DFT results

BSE on r2SCAN predicts that F4N2O2Zn in P21/c has a linear dichroism at the N 1s absorption edge of 23.47 Mb and an E_CBM − E_peak for the first N K-edge XANES peak (BSE) of 6.6 eV.
BSE on r2SCAN predicts that sinoite (disilicon dinitride oxide) has a linear dichroism at the N 1s absorption edge of 2.92 Mb and an E_CBM − E_peak for the first N K-edge XANES peak (BSE) of 0.0 eV.
BSE on r2SCAN gives Al8MgN2O18 in P-3 a linear dichroism at the N 1s absorption edge of 21.10 Mb and an E_CBM − E_peak for the first N K-edge XANES peak (BSE) of 6.0 eV.
BSE on r2SCAN predicts that HHfN in R-3m has a linear dichroism at the N 1s absorption edge of 1.94 Mb and an E_CBM − E_peak for the first N K-edge XANES peak (BSE) of -0.2 eV.